orthorhombic La2GaSi (Amm2) by r2SCAN => abs. cross section per particle volume (small sphere in water, 400–700 nm) 13 μm²/μm³, abs. cross section per particle volume (small sphere in water, 700–1350 nm) 4.8 μm²/μm³
NaAg3F4 (Pmmn) by r2SCAN => cell volume per atom 16.1 A^3/atom
Y3Ni4Ge4 (Immm) by r2SCAN => average interband contribution to Im(ε) in the 800–2500 nm range 23
triclinic CsUH2Br8 (P-1) by r2SCAN+rVV10 => H quadrupolar coupling magnitude 0.123 MHz, highest H NQR frequency 0.093 MHz
orthorhombic Dy2Co2Al (Immm) by r2SCAN => cell volume per atom 18.5 A^3/atom
triclinic C13H17N3O4 (P-1) by r2SCAN+rVV10 => 2p orbital population per C atom (occupied states) 2.6, centre of gravity of the occupied C 2p states with respect to the top of the valence band -5.82 eV, 1s orbital population per H atom (occupied states) 0.6, centre of gravity of the occupied H 1s states with respect to the top of the valence band -5.82 eV, 2p orbital population per O atom (occupied states) 4.7, centre of gravity of the occupied O 2p states with respect to the top of the valence band -3.56 eV
monoclinic Zr6Sb2N (C2/m) by r2SCAN => L* (CIELAB colour) 78, CIELAB a* (+ red, − green) 0.00, colour coordinate b* 4, C* (CIELAB color) 4
cubic Ba2SmOsO6 (Fm-3m) by r2SCAN => zz component of the Ba electric-field-gradient tensor in its principal axis system 0.148 ×10²¹ V/m², electric field gradient asymmetry η at the barium nucleus 0.00, Ba quadrupolar coupling magnitude 0.844 MHz, highest Ba NQR frequency 0.422 MHz, zz component of the O electric-field-gradient tensor in its principal axis system 4.41 ×10²¹ V/m², electric field gradient asymmetry η at the oxygen nucleus 0.05
V2Ir3Pt3 (P-6m2) by r2SCAN => total spin moment M_spin with spin–orbit coupling (SOC) 0.69 μB per formula unit
tetragonal Ca4AsS2Br (I4/mmm) by r2SCAN+rVV10 => calculated smallest direct gap 1.71 eV
monoclinic TbS2 (P21/c) by r2SCAN => elastic shear modulus 48.9 GPa, Young's modulus 124 GPa, Poisson's ratio 0.26, crystal density 6.08 g/cm^3, bulk modulus (K) 86.6 GPa, universal anisotropy 0.25
orthorhombic CeMgN2 (Pnma) by r2SCAN => effective hole mass parallel to a 0.58 m_0, effective hole mass parallel to b 5.5 m_0, effective hole mass along the crystallographic c axis 18 m_0
orthorhombic Sr3TeS2 (Immm) by HSE06 => calculated bandgap 2.64 eV
monoclinic Ta3Nb4W4 (C2/m) by r2SCAN => abs. cross section per particle volume (small sphere in water, 400–700 nm) 13 μm²/μm³, abs. cross section per particle volume (small sphere in water, 700–1350 nm) 4.8 μm²/μm³
Sr2MgIn3 (Fmmm) by r2SCAN => resistivity–mean free path product along the worst axis 47.5 ×10⁻¹⁶ Ω m²
triclinic La2Mo2O9 (P1) by HSE06 => calculated bandgap 4.47 eV